hybrid DFT (HSE06) run on orthorhombic barium magnesium oxide (BaMg₂O₃) (Immm, No. 71), 12 GPa finished: calculated VBM–CBM gap = 4.72 eV
PET-OMat-S (machine-learned potential) run on tetragonal strontium selenide (Sr₂Se₃) (I4₁md, No. 109), same cell size and shape as Ba₂Se₃ finished: lowest ω_opt(Γ) (< 0 if imaginary) = -54.91 cm^-1
PBEsol+DMFT run on tetragonal vanadium(II) oxide (VO) (P4/nmm, No. 129), [100]–[001] shear strain: +0.75% finished: largest lasting magnetic moment of any d shell in the paramagnetic regime = 0.514 μ_B, largest instantaneous d-shell moment m_inst = 1.793 μ_B, quasiparticle mass renormalisation = 1.772
r2SCAN+SOC run on monoclinic Ta₃NbPt intermetallic (Cm, No. 8) finished: DOS within ~0.4 eV of EF = 0.804 states/eV per atom
rev-vdW-DF2 run on triclinic Bi₂Te₂SeS (P-1, No. 2) finished: cell volume per atom = 32.0 Å³ per atom
DFT (LDA) run on hexagonal Y₃Cu₃SiGe₂ (P-62m, No. 189) finished: cell volume per atom = 17.3 Å³ per atom
PET-MAD-S 1.6 (machine-learned potential) run on monoclinic SrCu₂Sn₂ intermetallic (C2/m, No. 12) finished: cell volume per atom = 22.4 Å³ per atom
DFT-PBEsol run on TiAlGe (P-62m) finished: DOS within ~0.2 eV of EF = 0.816 states/eV per atom, spin polarization around the Fermi energy = 3.73 %, Voigt–Reuss–Hill shear modulus = 27.97 GPa, Young's modulus (Voigt–Reuss–Hill average) = 77.91 GPa, elastic constant C11 = 163.2 GPa, elastic constant C12 = 132.2 GPa
vdW-DF-cx run on rhombohedral Zr₂V₃Ir intermetallic (R-3m, No. 166) finished: DOS within ~0.2 eV of EF = 0.684 states/eV per atom
DFT (r2SCAN) run on tetragonal indium gallium aluminum arsenide (In₂GaAlAs₄) (I-4, No. 82) (remark: without LO-TO splitting) finished: highest optical phonon frequency at Γ = 351 cm^-1
r2SCAN-L run on RuIrGe2 (P4/mmm) finished: cell volume per atom = 14.4 Å³ per atom
hybrid DFT (HSE06) run on Zr2AlSb3 (P-4m2) (remark: doubtful: it includes the strain energy of another functional's geometry) finished: ΔEf = -0.69 eV per atom